Simulation summary

Within r2SCAN+rVV10, WCl5 on a fluorinated rutile SnO2(110) slab with 4.7 terminal and 4.7 bridging F per square nanometre (non-dissociative adsorption, θ = 0.78 nm⁻²) (remark: a self-trapped state could be lower; the gap nearly closes, so it's sensitive to the cell and method) is found to have a shortest bond from adsorbate W to surface F of 2.06 Å and a largest change in W-Cl bond length on adsorption of -0.045 Å.